DFT results

At the harmonic transition-state theory on rev-vdW-DF2 level, the H-elimination step cyclo[C(CH$_2$)CHCHCHCH]* → cyclo[C(CH)CHCHCHCH]* + H* on an Ru(0001) slab (remark: this method missed its lab check on barriers) shows a base-10 logarithm of the forward reaction rate constant in s⁻¹ at 200 °C of 6.9, a base-10 logarithm of the forward reaction rate constant in s⁻¹ at 300 °C of 7.9, a base-10 logarithm of the forward reaction rate constant in s⁻¹ at 400 °C of 8.7, a common logarithm of the rate constant of the back reaction in s⁻¹ per site, at 300 °C and unit coverages of 8.1 and a log10 of the reaction probability per gas-surface collision at 300 °C of 0.0. According to r2SCAN meta-GGA, polar orthorhombic (Pca21) HfO$_2$ with Ti on 12.5% of the cation sites ((111) film, biaxial strain ε = -2%, one quasi-random cation arrangement in a Hf$_{28}$Ti$_4$O$_{64}$ cell) (remark: not checked against measurements) has a unit-cell dimension a of 5.181 angstrom, a unit-cell parameter b of 4.954 angstrom and a unit-cell parameter c of 4.999 angstrom. According to PBEsol + a Boltzmann size-effect model, ZrNiAl-type RuHfP (monocrystalline, zero surface specularity, mean over crystallographic orientations) (remark: not checked against measurements; its bulk resistivity comes from a calculation that missed its lab check; the lattice has imaginary phonons at 295 K in one or more functionals; the mean free path is too short for Boltzmann transport to be reliable) has a resistivity at 295 K for a film thickness of 5 nm of 336 micro-ohm cm, a resistivity at 295 K for a film thickness of 10 nm of 322 micro-ohm cm, a resistivity at 295 K for a film thickness of 20 nm of 315 micro-ohm cm and a resistivity at 295 K for a film thickness of 50 nm of 311 micro-ohm cm. According to ωB97M-V//ωB97X-D3(BJ), the splitting of BH$_2$(NH$_2$)⁺ in vacuum into neutral BH$_2$ and the NH$_2$ cation (remark: not checked against measurements) has a D(0 K) of 6.79 eV. According to B3LYP-D4/C-PCM with no outer waters, [Si(C$_2$O$_4$)$_2$(OH)(H$_2$O)]- (solvent: water) (octahedral, singlet, ligand bound by 4 carboxyl O; ligand, in any protonation state: oxalate) has a maximum harmonic vibrational wavenumber of 3826 cm-1. According to LAK on r2SCAN geometries, an O atom (bonded to 4 Zn; 3.95 Å from the defect) at an O vacancy (charge +2; the missing O was bonded to 2 In, 1 Ga and 1 Zn; nearest metals In at 2.0 Å, Zn at 2.1 Å, Ga at 2.3 Å, In at 2.8 Å and In at 2.8 Å) in non-crystalline InGaZnO$_4$ formed by cooling at 3 kelvin per picosecond (remark: such values missed their lab check; a learned potential made the glass; includes a lasting rearrangement of the glass) has a nuclear quadrupole coupling constant C_Q of ¹⁷O of 1.43 MHz. According to transition-state theory on HSE06-D3(BJ)//r2SCAN+rVV10, the reaction O-H* + Ru(tmm)(CO)3 → O-Ru(CO)3(tmm·H)* (Ru(tmm)(CO)3 = tricarbonyl(trimethylenemethane)ruthenium) at a full inhibitor layer of octylphosphonic acid (bound by OctPO3H2 + OH* → PC8H18O3* + H2O; 0.7 per nm²) on methylated amorphous SiO$_2$ as a model for SiOCH, with 2.8 Si–CH$_3$ nm⁻² and 1.4 OH nm⁻² (10 Pa gas pressure, 1.45 nm² cell) (remark: not checked against measurements; one patch of a glass that a learned potential made; the slab may have a lower form; with estimated vibrations) has a decadic logarithm of the rate coefficient in s⁻¹ for reaction out of the adsorbed state at 250 °C of -12.8. At the ωB97M-V//ωB97X-D3(BJ) level, the gas-phase dissociative electron attachment e⁻ + CoCp(CO)2 → CoCp(CO)⁻ + CO (remark: not checked against measurements; unsure, as CCSD(T) disagrees; the double hybrid and the other functionals disagree; spin-contaminated) shows a thermochemical threshold E$_{th}$(0 K) of 0.28 eV. According to ωB97M-V without VV10//ωB97X-D3(BJ), gaseous LuF2 (name: lutetium difluoride) has a μ of 2.85 D. According to HSE06 hybrid DFT, an As atom occupying a Si lattice site in zinc-blende GeSi has a r$_{min}$(As–Ge), charge state q = 0 of 2.49 angstrom and a distance of the As atom from the lattice site, charge 0 of 0.02 angstrom. At the RPBE ΔSCF on r2SCAN+rVV10 geometries level, a C atom (in CH3; bonded to 3 H, and to O of the surface) of reacted AlHMe2 (split into CH3Al (on Ir and O), H (on Ir) and CH3 (on O)) on Ir(111), with a quarter layer of O in fcc hollows (2×2) (coverage 0.98 per nm²) (remark: its lab check passed, but had no case like this; other products may be lower) shows an E$_B$(C 1s) (E$_F$ = 0, calibrated to one experimental line) of 285.57 eV. According to optB88-vdW//rev-vdW-DF2, the reaction CpH* → (Cp)* + H* on Al/Ni-terminated NiAl(110) precovered with 6.4 Al(CH3) per nm² (A = 0.94 nm²) (remark: not checked against measurements) has a reaction energy relative to isolated adsorbed species, without coadsorbate interactions of 1.31 eV. According to PBEsol on HSE06 geometries, a vacant Al site paired with the H interstitial in alpha-aluminum oxide (charge -1, spin 1/2, about C1 symmetry, nucleus: Al with 6 O at 1.82 to 1.98 Å, 1.93 Å from the atom with the most spin) has a ²⁷Al quadrupolar coupling constant of 3.32 MHz and a Voronoi atomic spin population ρ of -0.003 electrons. According to HSE06 + Boltzmann transport with a constant mean free path, RbAu4In2 (space group I4/mcm) (r2SCAN structure) (remark: the same calculation in r2SCAN missed its lab check; the mean Hall coefficient's sign depends on the scattering that is assumed; so anisotropic that a polycrystal's value can lie far from the mean) has a normal Hall coefficient at 295 K (low field along a, negative for n-type conduction) of -5.04 ×10⁻¹⁰ m³/C, a low-field ordinary Hall coefficient R$_H$ at 295 K for B ∥ c of -3.51 ×10⁻¹⁰ m³/C and an orientation-averaged normal Hall coefficient at 295 K (low field, negative for n-type conduction) of -4.53 ×10⁻¹⁰ m³/C. At the PBEsol ΔSCF on HSE06 geometries level, an O atom (bonded to 3 Al at 1.75 to 2.01 Å; 2.0 Å into the amorphous Al2O3 from the interface) in a stack of interface model of orthorhombic Hf$_{0.5}$Zr$_{0.5}$O$_2$(100) on a-Al$_2$O$_3$ (remark: atoms' shifts narrowly missed their lab check; one small model of the interface; the alloy is an ordered stand-in; includes this model's interface dipole) shows an O 1s binding energy minus its mean value inside the orthorhombic Hf$_{0.5}$Zr$_{0.5}$O$_2$ of 0.32 eV, an initial-state part of the O 1s shift (relative to the mean line inside the orthorhombic Hf0.5Zr0.5O2) of -0.49 eV and a final-state (screening) part of the O 1s shift (relative to the mean line inside the orthorhombic Hf0.5Zr0.5O2) of 0.81 eV. According to r2SCAN+rVV10//rev-vdW-DF2, WCl$_5$* + B* -> WCl$_4$* + BCl* on W (110) (remark: the same calculation in rev-vdW-DF2 missed its lab check; the barrier may be far too high, as the path may not begin at the reactant's lowest pose; only an estimate, as no saddle converged) has an E$_{TS}$ − E$_{IS}$, with the reactants adsorbed separately as the initial state of 0.50 eV. At the r2SCAN+rVV10 level, a Si dangling bond (backed by two O and one Si) near the interface of SiO2 on Si(110) (1.4 Å into the amorphous SiO2 from interface 1, total charge 0, reaction: Si• + HF → Si-F + H) (remark: one path at one site in one model; the released atom ends up bonded, not free; not checked against measurements) shows a reaction energy ΔE$_r$ (E$_{FS}$ − E$_{IS}$) of -1.18 eV. According to r2SCAN meta-GGA, the 108 O atoms in non-crystalline Ga$_2$O$_3$ (pristine, quenched model 1) (remark: such values missed their lab check; a learned potential made the glass) has an average magnitude of the ¹⁷O quadrupole coupling constant C_Q over all O atoms of 5.11 MHz, an average absolute ¹⁷O NQCC (C_Q) across the 98 sites bonded to 3 metal cations of 5.26 MHz and an average absolute ¹⁷O NQCC (C_Q) across the 9 sites bonded to 4 metal cations of 3.22 MHz. At the ωB97M-V/SMD//B3LYP-D4 level, the aqueous reaction H2O + Nb(O)(OH)2(ONb(O)(OH)2) → Nb(O)(OH)3 + Nb(O)(OH)3 (undissociated molecules at 1 mol/L in pure water, no explicit solvent) (remark: checked against only a few measurements) shows a reaction free energy at 25 °C of 4.1 kJ mol⁻¹ and an electronic energy difference ΔE$_{el}$ (products minus reactants) of 26.4 kJ mol⁻¹. According to RPBE//rev-vdW-DF2, the reaction 2 Ni(tmeda)Cl2(g) + 4 Si2Cl6(g) → Ni2Si(s) + 2 tmeda(g) + 7 SiCl4(g) (tmeda: tetramethylethylenediamine) (remark: this method missed its lab check, putting depositions too far uphill) has an electronic energy change of the reaction, ΔE of -4.12 eV, a reaction Gibbs energy at 200 °C with all gaseous species at partial pressures of 1 bar of -6.40 eV, a reaction Gibbs energy at 300 °C with all gaseous species at partial pressures of 1 bar of -6.80 eV and a reaction Gibbs energy at 400 °C with all gaseous species at partial pressures of 1 bar of -7.19 eV. At the B2GP-PLYP-D3(BJ)//ωB97X-D3(BJ) level, the gas-phase EI fragmentation pathway AlCl₃(PH₃) + e⁻ → AlCl₂(PH₃) + Cl⁺ + 2e⁻ (remark: not checked against measurements) shows a thermochemical threshold E$_{th}$(0 K) of 18.06 eV. According to r2SCAN+rVV10, a 4-atom Bi nanocluster on the Si(100)-(2×1) surface whose dimer atoms are each terminated by one H (not reacted with the substrate) (remark: this method missed its lab check; the flat form isn't level) has an energy of the heaped or upright form less the flat-lying form of -1.61 eV. According to r2SCAN+rVV10, the reaction [C6H6N]* + Ru(tmm)(CO)3 → [C6H6N]Ru(tmm)(CO)2* + CO (Ru(tmm)(CO)3 = tricarbonyl(trimethylenemethane)ruthenium) at a full inhibitor layer of aniline (bound by aniline → C6H6N* + ½ H2; 4.5 per nm²) on clean TiN(100) surface (supercell area of 1.78 nm²) (remark: not checked against measurements; from a constrained structure, not a true saddle; its electronic state is in doubt) has a barrier height measured from the adsorbed state of 5.72 eV. According to r2SCAN+rVV10//rev-vdW-DF2, the elementary step CH$_3$CH$_2$CH$_2$CH$_3$* → CH$_3$CH$_2$CH$_2$CH$_2$* + H* at the Al/Sc-terminated (111) surface of Al$_3$Sc (remark: the same calculation in rev-vdW-DF2 missed its lab check) has an activation barrier relative to the adsorbed reactant of 1.32 eV and an apparent activation energy relative to the gas-phase reactant of 0.90 eV. According to r2SCAN meta-GGA, tetragonal (P42/nmc) HfO$_2$ doped with 12.5 at.% Si (cation basis) (cell and ions relaxed to zero stress, single Hf$_{28}$Si$_4$O$_{64}$ SQS cell) (remark: the same calculation in r2SCAN+rVV10 missed its lab check; the monoclinic phase is strongly distorted; the tetragonal cell is distorted, and is tetragonal only on average) has a ΔE relative to the monoclinic phase of 27.7 meV per formula unit. At the B2GP-PLYP-D3(BJ)//ωB97X-D3(BJ) level, the gas-phase dissociative ionization e⁻ + SnCl2(OMe2) → SnCl(OMe2) + Cl⁺ + 2 e⁻ (remark: not checked against measurements) shows a thermochemical threshold E$_{th}$(0 K) of 16.98 eV. According to scalar-relativistic r2SCAN, a free pair of neutral phosphorus and antimony atoms (lowest state found, positive when the dipole vector (− to +) points toward Sb) (remark: the basis may hold a barely bound electron too tightly) has a net electric dipole at a pair distance of 0.4 Å of -1.92 D. At the DD-RSH-CAM level, a Sn atom occupying a Te lattice site in cubic cadmium telluride (remark: spin-orbit coupling matters here, and is left out; a charge may not be stable) shows a transition level (+4/+2) above E$_v$ of 0.23 eV, a transition level (+4/+2) below E$_c$ of 1.73 eV, a double acceptor level (-1/-2) above E$_v$ of 1.72 eV and a double acceptor level (-1/-2) below E$_c$ of 0.25 eV. According to ωB97M-V//ωB97X-D3(BJ), gaseous FeBr(CO)4 (name: bromotetracarbonyliron) (remark: a ground state's spin is unsure) has a cation relaxation energy (E$_{relaxed}$ − E$_{neutral}$ geometry) of -0.27 eV. According to r2SCAN meta-GGA, NiMgGe (space group Pnma) (r2SCAN-relaxed structure, b < a < c) has an a-axis ρ₀λ figure of merit in the constant-mean-free-path approximation of 21.4 ×10⁻¹⁶ Ω m², a (ρ₀λ)_b, constant mean free path of 9.89 ×10⁻¹⁶ Ω m², a resistivity–mean free path product for transport along c, constant-λ approximation of 15.1 ×10⁻¹⁶ Ω m² and a ρλ (constant λ, from direction-averaged σ) of 14.0 ×10⁻¹⁶ Ω m². According to HSE06 on r2SCAN+rVV10 geometries, layered hexagonal (held flat) Al0.67Sc0.33N with P on 8.33% of the anion sites (cell and ions relaxed to zero stress, single Al$_{32}$Sc$_{16}$P$_4$N$_{44}$ SQS cell) (remark: not checked against measurements) has an energy above the wurtzite phase of 192.9 meV per formula unit. At the rev-vdW-DF2 in Quantum ESPRESSO on VASP's geometries level, a vdW heterojunction of 1L PtS$_2$ on 1L H-MoTe$_2$ with antiparallel AbA-BaC stacking order (site letters run upward, cations lowercase and anions uppercase, layers constrained to equal in-plane lattice constants) (remark: not checked against measurements) shows an electrostatic potential step Δφ across the slab (vacuum above minus below) of -323.1 mV.